Compound  Symmetry  System  Theory  Remark  Result
double perovskite MgLa2GeO6  -  Pb on the La site, 1 of 6 replaced  r²SCAN  -  net spin moment of the cell 1 μB; largest spin moment on one atom 0.207 μB
Ga2 Ge1 Mg1 O6  C2/c  -  LDA  doubtful: it includes the strain energy of another functional's geometry  energy of formation -2.13 eV per atom
V2Pd3  Cmcm  -  rev-vdW-DF2  doubtful: it includes the strain energy of another functional's geometry  energy of formation -0.19 eV per atom
(100)-oriented O8 Sr1 V3 surface  C2/m  t_film = 4.3 Å  HSE06  doubtful: differences from other cells or methods may come from unequal k-meshes, smearings or other settings  ionization potential 7.05 eV
(110)-oriented Cd1 Pd1 surface  P4/mmm  t_film = 8.5 Å  PBEsol  -  density of states within about 0.2 eV of the Fermi level 0.450 states/eV per atom
ScTaFe4  F-43m  neutral Ta-on-Sc antisite, 24-atom cell  HSE06  -  density of states within about 0.4 eV of the Fermi level 0.344 states/eV per atom; spin polarisation near the Fermi level 43.47 %; net spin moment of the cell 34.13 μB; largest spin moment on one atom 2.919 μB
K2Au2ZrS4  C222  -  r²SCAN  -  theoretical band gap 1.44 eV
Y2Ni4CuAs3  P-4m2  neutral Ni-on-As antisite (5-fold site), 30-atom cell, from the pure elements  PBEsol  -  defect formation energy 2.67 eV
Nb5 Ta7  Cmmm  Ti on the Nb site (site 3 of 3), 1 of 10 replaced  PBEsol  -  substitution energy 0.15 eV
Bi1 F5 Sr1  C2/c  -  r²SCAN  -  theoretical band gap 5.16 eV
Au6 Si1 Sr1  R-3m  -  MACE-MPA-0 (machine-learned potential)  -  elastic constant C11 122.6 GPa; elastic constant C12 69.90 GPa; elastic constant C13 69.98 GPa; elastic constant C33 89.00 GPa; elastic constant C44 -0.98 GPa
Al1 As1 In3 Sb3  Amm2  Pb on the Al site, 1 of 4 replaced  HSE06  -  theoretical gap between filled and empty levels 0.000 eV